Ag4S5O (C2)
functional: hybrid DFT (HSE06)
remark: doubtful: it includes the strain energy of another functional's geometry
energy of mixing from Ag2O3 and Ag2S3 in the Fdd2 structure: 26.50 meV/atom

tetragonal CrFePt2 (I-4m2, No. 119)
functional: DFT (PBEsol)
density of states within about 0.2 eV of the Fermi level: 0.885 states/eV per atom
mean Fermi velocity: 2.850 10⁵ m/s
spin polarisation near the Fermi level: -63.79 %
shear modulus (Hill average): 112.1 GPa
Young's modulus (Hill average): 287.3 GPa
elastic constant C11: 319.4 GPa

tetragonal Mg3RhCu2 (P4/mmm, No. 123)
functional: DFT (PBEsol)
lowest optical phonon at the zone centre (negative if imaginary): 106.2 cm⁻¹
resistivity from phonons at 300 K (in the basal plane): 7.325 μΩ cm
resistivity from phonons at 300 K (along c): 6.513 μΩ cm
electron-phonon coupling constant λ: 0.251
electrons' mean free path at 300 K: 16.01 nm

monoclinic BaMgPO4F (C2/c, No. 15)
functional: WC
formation energy: -3.09 eV per atom